gaseous MoEt, name: ethylmolybdenum
functional: ωB97M-V without VV10//ωB97X-D3(BJ)
dipole moment: 1.62 D

the second transition state in the aqueous oxidation of the Si-Si bond of Si(SiH3)(OH)2-SiH3 (a cluster model of silicon) by peracetic acid with HF, 3 further explicit waters, etchant at 1 mol/L, its parts already together, multistep oxidation; at this point: Si-O forms, Si-Si breaks, O-O breaks and 3 H transfers
functional: B3LYP-D4/C-PCM
d(Si–Si) for the bond to the leaving group: 2.419 Å
imaginary frequency magnitude: 394 1/cm

bare C54-TiSi2(001) vs. a-SiO2 (4.1 OH/nm²), initial uptake of HfCl4 after the inhibitor trimethoxy(propyl)silane (100 Pa; a layer with a one-molecule gap in each cell wherever it stays), P_prec = 10 Pa
functional: transition-state theory on r2SCAN+rVV10 (no better than guessing on published processes)
remark: this method missed its lab check on sticking probabilities; first steps on ideal surfaces, not a film's selectivity; one patch of a glass that a learned potential made; the slab has a lower form; this approach missed its lab check on selectivity; uptake on TiSi2(001) is rough
log₁₀(r(TiSi2(001))/r(SiO2)), T = 150 °C: 0.0
log₁₀(r(TiSi2(001))/r(SiO2)), T = 250 °C: 0.0
log₁₀(r(TiSi2(001))/r(SiO2)), T = 350 °C: 0.0

Rh_4 cluster adsorbed on Cu(100), lowest-energy 2D structure, lying flat
functional: r2SCAN+rVV10
shortest intracluster Rh–Rh distance: 2.48 Å
d_min(Cu_surf): 2.51 Å
Q_Bader of the cluster: -0.62 e
sum of the Hirshfeld spin moments of the cluster atoms: 4.0 Bohr magnetons
metal–support adhesion energy of the whole cluster, with the free cluster held in its adsorbed shape (positive if bound): 10.55 eV

Si30B8O72 glass (a borosilicate with cation ratio B:Si = 4:15), reaction Si-O + H2O → Si-OH + H-O of one molecule with one Si-O bond, single typical site: bond length 1.63 Å, Si under attack with 4 O neighbors, departing O with 2 Si neighbors and a bond angle of 140°
functional: r2SCAN on r2SCAN+rVV10 geometries
remark: not checked against measurements; the glass is a bond-switching model
initial-state energy (molecule next to the bond) referenced to the free gas and the bare glass: -0.33 eV

adsorbed SiCl3CH3 on Si-terminated Mo5Si3(110)
functional: rev-vdW-DF2
remark: this method missed its lab check
ΔE_ads (negative for stable adsorption): -0.42 eV
E_form using CH4, SiH4, HCl and H2 gases as references: -2.80 eV

an extra Li atom in porous organosilicate glass (SiCOH) with two methyl groups to three Si, charge 0, mean over cells
functional: r²SCAN
remark: the glass is a bond-switching model
q_Bader(Li) at the migration saddle: 0.35 e
M_tot at the migration TS: 1 Bohr magnetons
d_min(Li–X), X = any atom, migration saddle point: 2.01 Å
strain energy of the glass at the transition state of migration: 0.24 eV

CuAl2 (space group I4/mcm), interstitial Cu, in an open site, not as a dumbbell, lowest such form found
functional: RPBE + dilute-defect thermodynamics
remark: not checked against measurements
effective formation energy at 300 °C in the stoichiometric crystal: 1.01 eV
effective formation energy at 300 °C with 0.2 at.% excess Al: 1.40 eV
effective formation energy at 300 °C with 0.2 at.% excess Cu: 0.63 eV

Ru (0001), bare, reaction MoCl5 → MoCl4* + Cl* at a full inhibitor layer of acetylacetone (enol) (bound by Hacac → C5H7O2* + ½ H2; 2.5 per nm²), 1.57 nm² periodic slab model
functional: r2SCAN+rVV10
remark: not checked against measurements; from a constrained structure, not a true saddle; the inhibitors move aside, over an unknown barrier; the top may be a constrained point on the way into the layer
ETS − E(separated reactants): -1.48 eV
change in transition-state energy due to the inhibitor (inhibited − uninhibited, most favorable site on each): 4.34 eV

3C-SiC, Bi-for-Si substitution, defects of charge +1 at 1 × 10²⁰ cm⁻³, no scattering by free electrons or holes
functional: r2SCAN + T-matrix and Boltzmann transport
remark: this method missed its lab check on dopants that give free carriers; the defect's scattering is probably a little low
mode-averaged phonon-defect scattering rate at 2 THz with only the interatomic force constants (IFCs) perturbed: 0.030 ns⁻¹
mode-averaged phonon-defect scattering rate at 3 THz with only the interatomic force constants (IFCs) perturbed: 0.21 ns⁻¹
mode-averaged phonon-defect scattering rate at 4 THz with only the interatomic force constants (IFCs) perturbed: 0.97 ns⁻¹
mode-averaged phonon-defect scattering rate at 6 THz with only the interatomic force constants (IFCs) perturbed: 12 ns⁻¹
mode-averaged phonon-defect scattering rate at 8 THz with only the interatomic force constants (IFCs) perturbed: 83 ns⁻¹
mode-averaged phonon-defect scattering rate at 12 THz with only the interatomic force constants (IFCs) perturbed: 31 ns⁻¹

bare amorphous HfO2, MoO2Cl2 adsorbed on a full inhibitor layer of (dimethylamino)trimethylsilane (bound by SiMe3(NMe2) → SiC3H9* + C2H6N*; 0.8 per nm²), 1.19 nm² cell
functional: r2SCAN+rVV10
remark: not checked against measurements; includes a rearrangement of the surface; one patch of a glass that a learned potential made
adsorption energy for molecular (undissociated) adsorption, negative if favourable: -1.62 eV

organosilicate glass (SiCOH) with CH2 as a quarter of its bridges (modelled as Si32C16O48H32), one H2O molecule, at one cell's lowest site, centred 2.19 Å from the nearest atom of the undisturbed glass, closest contact H to O 1.96 Å
functional: r2SCAN+rVV10
remark: not checked against measurements; the glass is a bond-switching model
insertion energy (from the gas phase, negative when bound): -0.53 eV
E_sol(with ZPE) − E_sol(without ZPE): 0.09 eV

amorphous In-Ga-O with In:Ga = 1:5, O atom (bonded to 3 Ga at 1.84 to 1.96 Å), quenched, defect-free, sample ID 2
functional: LAK on r2SCAN geometries
remark: such values missed their lab check; a learned potential made the glass
¹⁷O quadrupole coupling constant (C_Q): 5.84 MHz

single Pt atom on suspended h-BN monolayer with a tetravacancy centred on one N whose 6 edge atoms are each terminated by one H
functional: rev-vdW-DF2 on r2SCAN+rVV10 geometries
remark: the same calculation in r2SCAN+rVV10 missed its lab check
binding strength at the deepest site, measured from the isolated atom (positive if bound): 2.01 eV
energy of the transition state for crossing the sheet, with the free atom as zero: -0.94 eV
energy relative to an adatom on the pristine sheet at its deepest site: -0.23 eV
energy of the penetration transition state referenced to the adatom on the pristine sheet: 0.84 eV

wurtzite AlN (space group P63mc), Pd on Al's site
functional: HSE
remark: a charge may not be stable
highest stable defect charge state: 2 e

gas-phase dissociative ionization e⁻ + n-C3F7OCF=CF2 → CF3CF2CFOCFCF2 + F⁺ + 2 e⁻, parent molecule: perfluoro(propyl vinyl ether)
functional: r2SCAN-D4//ωB97X-D3(BJ)
thermodynamic energy threshold E_thr at 0 K: 22.54 eV

OsAl (space group Pm-3m), F bound to the Os vacancy, F coordinated by 2 Al, vacancy formation energy included, F from HF releasing H2, removed Os referenced to elemental Os
functional: RPBE on rescaled r2SCAN geometries
remark: not checked against measurements
energy of solution ΔE_sol (ZPE not included): 2.43 eV
dissolution energy with r2SCAN zero-point correction: 2.36 eV

amorphous mixed oxide of indium, gallium and zinc in the atomic proportions 10:1:1, O atom (bonded to 4 In; 2.78 Å from the defect) at interstitial H (charge -1; as H on metal; nearest metals In at 1.8 Å, In at 2.1 Å, In at 2.9 Å, In at 2.9 Å and In at 3.2 Å)
functional: HSE06 on r2SCAN geometries
remark: such values missed their lab check; a learned potential made the glass; usually not the lowest form at this charge
¹⁷O quadrupole coupling constant (C_Q): -1.91 MHz

hydrogen-terminated silicon (100)-(2×1) with one hydrogen atom at each end of every dimer, band of the antisymmetric C-H stretch of CH3 bonded to N (the lower in wavenumber of 2 such; 5 modes per cell) at the reacting site after the step Si-H* + HfCp(NMe2)3 → Si-Hf(C5H5)(NMe2)2* + HNMe2, slab model with a cell area of 1.2 nm²
functional: GGA-PBEsol
remark: not checked against measurements; the product may have lower forms; rough, from few k-points
IR intensity per cell summed over both in-plane directions: 210 km/mol

an O vacancy holding two H in amorphous In-Ga-Zn oxide (In:Ga:Zn = 5:1:6), mean over sites
functional: DD-PBE0
remark: a learned potential made the glass; not checked against measurements
energy change per H on filling the vacancy from H2 gas (negative if energy is released), charge state 0 when empty and 0 when filled, EF = EC: 0.23 eV
energy change per H on filling the vacancy from H2 gas (negative if energy is released), charge state +2 when empty and 0 when filled, EF = EC: 0.03 eV

tungsten at the Σ5 (210)[001] symmetric tilt grain boundary in fcc rhodium, Γ = 1/0.81 atoms/nm²
functional: r²SCAN
remark: only its sign was checked against measurements; the host has moments that may be an artifact
Rice-Wang embrittlement energy per solute atom, signed negative for embrittlers and positive for cohesion enhancers, solute at its lowest-energy site on either fracture surface: -0.21 eV
change in ideal work of separation per area, solute in its most stable free-surface site on either side: -0.04 J m⁻²

C (space group Fd-3m), As–Mg complex (As(C)–Mg(C)), lowest-energy configuration for each charge state
functional: DD-r2SCAN
defect relaxation volume in charge state +1 at EF = E_VBM: 17.1 Å3
defect relaxation volume in charge state +1 at EF = E_CBM: 18.0 Å3
∂E^f/∂ε_biax, (001) plane, tensile ε > 0, q = +1, EF = VBM: -893 meV/%
strain sensitivity of the defect formation energy under [110] uniaxial tensile stress, signed minimum over orientations (q = +1, Fermi level at VBM): -615 meV/%
upper limit over orientations of the formation energy vs. tensile strain slope, uniaxial stress along [110], charge +1, Fermi energy at the valence band edge: -269 meV/%

bare (110)-oriented molybdenum surface, adsorbed product of the step AlMe* → Al* + Me* (earlier: AlMe3 monomer dissociates at its bond to Me, then the fragment gives Me to the face), surface coverage 0.89 nm⁻²
functional: r2SCAN on r2SCAN+rVV10 geometries
remark: the product may have lower forms
surface work function in the presence of the adsorbate: 3.87 eV

gaseous tetraethoxygermane (Ge(OEt)4), C atom (bonded to 2 H, O and C; one of 4 alike), molecule in vacuo
functional: HSE06 ΔSCF on r2SCAN+rVV10 geometries
C 1s core ionization energy (vacuum-level reference, calibrated using one measured peak): 291.96 eV
C 1s BE shift from C with 4 bonded H neighbors in CH4 vapor: 1.12 eV